formula, space group, case, functional, surface energy [J/m2]
tetragonal CeAgSe2 (cerium silver selenide), "I41md, tetragonal", (100) surface plane, DFT (r2SCAN), 0.32
tetragonal FeSn2 intermetallic, "I4/mcm, tetragonal", (312) surface plane, DFT (r2SCAN), 0.86
orthorhombic Mn3Pd4In intermetallic, "Pmma, orthorhombic", (210) surface plane, DFT (r2SCAN), 1.46
rhombohedral Ba2MgN6H12, "R-3, rhombohedral", (01-12) surface plane, DFT (r2SCAN), 0.19